{"formula": "added Cu atom in a-Zr2Al2O7", "case": "charge -1, mean over cells' lowest sites", "xc": "r2SCAN", "remark": "a learned potential made the glass; charge or spin leaves the guest in some cells", "Bader charge of Cu [e]": 0.29, "net spin moment [μB]": 0}
{"formula": "gaseous MoF2Cl", "case": "name: chlorodifluoromolybdenum", "xc": "binary-encounter-Bethe (BEB) theory on Hartree-Fock orbitals with an ωB97M-V threshold", "remark": "not checked against measurements; Hartree-Fock's electronic state may differ from DFT's", "electron-impact ionization rate coefficient (Maxwellian electrons, kT = 2 eV) [m³/s]": 1.1e-16, "electron-impact ionization rate coefficient (Maxwellian electrons, kT = 3 eV) [m³/s]": 1.1e-15, "electron-impact ionization rate coefficient (Maxwellian electrons, kT = 5 eV) [m³/s]": 8.3e-15, "electron-impact ionization rate coefficient (Maxwellian electrons, kT = 10 eV) [m³/s]": 5e-14}